| formula | symmetry | system | theory | remark | result |
|---|---|---|---|---|---|
| adsorbed Al(CH3CH(CH2)CH3)(CH2CHCH2) on the mixed Al–Co-terminated (110) facet of CoAl | - | - | rev-vdW-DF2 | - | net Bader charge of the adsorbate 0.33 e; work function change upon adsorption at one adsorbate per 0.91 nm² -0.73 eV; upper end of the adsorbate's harmonic vibrational spectrum 3047 cm^-1 |
| 2H-WS2 | P63/mmc | Sb on W's site | r2SCAN+rVV10 with HSE06 band edges | this method missed its lab check on levels | zero-phonon line (ZPL) for electron capture at q = 0 1.24 eV; dFC (electron capture, initial charge state 0) 0.04 eV; emission linewidth at 300 K for electron capture by the 0 charge state 0.11 eV |
| bare Co(0001) slab | - | reaction MoCl5 → MoCl4* + Cl*, 10 Pa gas pressure, 0.84 nm² cell | transition-state theory on rev-vdW-DF2//r2SCAN+rVV10 | this method missed its lab check on sticking probabilities; an upper limit; no saddle was found | log10 of the reactive sticking coefficient at 250 °C 0.0 |
| N on O's site in amorphous In-Ga-Zn oxide (In:Ga:Zn = 2:1:3) | - | at an O site originally bonded to Ga at 1.78 Å, Zn at 1.88 Å, Zn at 1.97 Å | DD-PBE0 | a learned potential made the glass; not checked against measurements, and a related check on crystals missed; one site in one model | ΔE_rxn of O vacancy filling (½N2 reference, charge 0 → -1, EF = EC, negative when favored) 0.66 eV; ΔE_rxn of O vacancy filling (½N2 reference, charge +2 → -1, EF = EC, negative when favored) -0.31 eV |
| Rh/Rh(111), single adatom at a B-type step with alternating Rh and Ta edge atoms | - | - | transition-state theory on RPBE with PBEsol's prefactor | the same calculation in r2SCAN+rVV10 missed its lab check on barriers; the added element's arrangement is assumed | interlayer mass-transport rate per path, hopping mechanism, downward, at 25 °C 420000 s⁻¹; interlayer mass-transport rate per path, hopping mechanism, downward, at 100 °C 9.2e+06 s⁻¹; interlayer mass-transport rate per path, hopping mechanism, downward, at 250 °C 3.1e+08 s⁻¹; interlayer mass-transport rate per path, hopping mechanism, downward, at 400 °C 2.2e+09 s⁻¹ |
| amorphous InGaZnO4 | - | O atom (bonded to 1 In and 3 Ga; to 1 In and 2 Ga without the defect; 3.73 Å from the defect) at interstitial H (charge +1; as a hydroxyl; nearest metals Zn at 2.5 Å, In at 2.6 Å, Ga at 3.0 Å, In at 3.0 Å and In at 3.2 Å) | r2SCAN | not checked against measurements; a learned potential made the glass; includes a lasting rearrangement of the glass; without the cell's charged background, about 0.2 eV higher per unit of positive charge; with the core hole its sign may differ | initial-state chemical shift of the O 1s binding energy from its mean in the defect-free film -0.09 eV; initial-state chemical shift of the O 1s XPS binding energy from the same atom's defect-free value 0.07 eV |
| bare Cu2O(111) surface | - | ordered monolayer of the carboxylic acid C13H23F3O2 (R-COOH → RCOO* + H*, R = 12,12,12-trifluorododecyl, H* on a surface anion), 2-molecule cell, 2.15 molecules/nm² | optB88-vdW on rev-vdW-DF2 geometries | not checked against measurements; a non-stoichiometric surface may be more stable; protons moved, so the layer isn't quite the equation's product; includes a rearrangement of the surface | monolayer formation energy per molecule from the uncoated substrate and the vapor (negative values favorable) -2.70 eV |
| amorphous phase of In-Ga-Zn-O with 1:1:4 cation stoichiometry | - | In atom (neighbours O at 2.12, 2.13, 2.14, 2.22 and 2.37 Å; nearest metal Zn at 3.27 Å), pristine, quenched model 3 | r2SCAN | not checked against measurements; a learned potential made the glass | initial-state chemical shift of the In 1s binding energy from its mean in the defect-free film 0.35 eV |
| gaseous PhEt | - | name: ethylbenzene | ωB97M-V//ωB97X-D3(BJ) | - | vertical IE 8.80 eV; adiabatic ionization potential 8.57 eV |
| CHCHCHCCHO* + O* → CCHCHCCHO* + OH* on Ir(111) | - | - | harmonic transition-state theory on r2SCAN+rVV10//rev-vdW-DF2 | the same calculation in rev-vdW-DF2 missed its lab check on barriers | log10 of the forward rate constant in s⁻¹ at 200 °C, per site at unit coverages -1.9; log10 of the forward rate constant in s⁻¹ at 300 °C, per site at unit coverages 0.8; log10 of the forward rate constant in s⁻¹ at 400 °C, per site at unit coverages 2.7; log10 kb (s⁻¹ per site, unit coverages) at 300 °C 2.1 |
| bare Mo(110) slab | - | reaction Ru(EtCp)(dmpd) → C14H19Ru* + H* (by C-H scission; Ru(EtCp)(dmpd) = (2,4-dimethylpentadienyl)(ethylcyclopentadienyl)ruthenium), supercell area of 1.12 nm² | optB88-vdW//r2SCAN+rVV10 | not checked against measurements | reaction energy with the products still adsorbed, referenced to the separated reactants -3.75 eV |
| reaction 3 Ir(acac)3(g) + 10 SiH2I2(g) → Ir3Si5(s) + 5 SiI4(g) + 9/2 CH3CHCH2(g) + 9 CH2CO(g) + 9/2 C2H4(g) + 9/2 CO2(g) + 10 H2(g) | - | acac: acetylacetonate | rev-vdW-DF2 | this method missed its lab check, putting depositions too far uphill | reaction energy without zero-point or thermal corrections 9.40 eV; reaction free energy at 200 °C with each gas at 1 bar -9.96 eV; reaction free energy at 300 °C with each gas at 1 bar -13.54 eV; reaction free energy at 400 °C with each gas at 1 bar -17.11 eV |